Computed values

At the r2SCAN+SOC level, Pd2Au2Al (I4/mmm) shows a DOS near EF (about ±0.2 eV) of 0.289 states/eV per atom.
According to HSE12s+SOC, Ti2Se (P4/nmm) (on the lattice of Zr2Se) has a DOS near EF (about ±0.2 eV) of 0.248 states/eV per atom.
According to AM05, WTiSi2 (P4mm) has a DOS near EF (about ±0.2 eV) of 0.454 states/eV per atom and an average band velocity magnitude at EF of 5.362 10⁵ m/s.
At the GGA-PBEsol level, ordered PtSi0.75Ge0.25 (R3m) (remark: doubtful) shows a DOS near EF (about ±0.2 eV) of 0.194 states/eV per atom.
At the r2SCAN-L level, AgAuSn (I4mm) shows a DOS near EF (about ±0.2 eV) of 0.292 states/eV per atom, an average band velocity magnitude at EF of 10.19 10⁵ m/s and an energy difference ΔE with respect to the F-43m phase of 20.08 meV/atom.
According to HSE, cubic TiAl3 (+1% equibiaxial strain in (001), other strain components zero) has a DOS near EF (about ±0.2 eV) of 0.501 states/eV per atom, an average band velocity magnitude at EF of 5.799 10⁵ m/s, a total energy per atom referenced to zero strain of 2.503 meV/atom and an average in-plane stress (tensile positive) of 2.583 GPa.
At the r2SCAN+SOC level, WPd3Cu2 (P4/mmm) shows a DOS near EF (about ±0.2 eV) of 0.548 states/eV per atom.
According to HSE, Ni2PdIn (P4/mmm) (using the Ni2AuIn cell parameters) has a DOS near EF (about ±0.2 eV) of 0.346 states/eV per atom, a degree of spin polarisation around EF of -24.98 % and a highest spin magnetic moment among all atomic sites of 0.885 μB.
At the optB88-vdW level, AuPt2Zn (P4/mmm) shows a DOS near EF (about ±0.2 eV) of 0.711 states/eV per atom and an average band velocity magnitude at EF of 4.326 10⁵ m/s.
At the GGA-PBEsol level, L12 Ni3Pd (Pm-3m) shows a DOS near EF (about ±0.2 eV) of 1.630 states/eV per atom, an average band velocity magnitude at EF of 2.622 10⁵ m/s, a degree of spin polarisation around EF of -77.33 %, a Voigt–Reuss–Hill shear modulus of 98.00 GPa, a Young's modulus (Voigt–Reuss–Hill average) of 255.8 GPa and an elastic constant C11 of 303.8 GPa.
According to HSE, FeRh3Al2 (P4/mmm) (-3% uniaxial strain along [100]) has a DOS near EF (about ±0.2 eV) of 0.200 states/eV per atom, a degree of spin polarisation around EF of -18.10 %, a highest spin magnetic moment among all atomic sites of 3.667 μB, a total energy per atom referenced to zero strain of 5.025 meV/atom and a uniaxial stress (tension positive) of -8.094 GPa.
At the DFT-LDA level, Ta2Si (I4/mcm) shows a DOS near EF (about ±0.2 eV) of 0.570 states/eV per atom.
According to r²SCAN, PtPdAgIn (Pmmm) has a DOS near EF (about ±0.2 eV) of 0.214 states/eV per atom, an average band velocity magnitude at EF of 6.400 10⁵ m/s, an intraband plasma frequency ωp (isotropic average) of 4.641 eV and an orientationally averaged ρλ figure of merit of 19.76 10⁻¹⁶ Ω m².
According to TPSS, TaRu5Al4 (P4/mmm) has a DOS near EF (about ±0.2 eV) of 0.592 states/eV per atom.
According to DFT-LDA, BaLaCuO4 (I4mm) (under biaxial strain of +1% in the (001) plane) has a DOS near EF (about ±0.2 eV) of 0.260 states/eV per atom.
According to rMS-RPBEl, Sc2PdCu (P4/mmm) has a DOS near EF (about ±0.2 eV) of 0.724 states/eV per atom and an average band velocity magnitude at EF of 5.177 10⁵ m/s.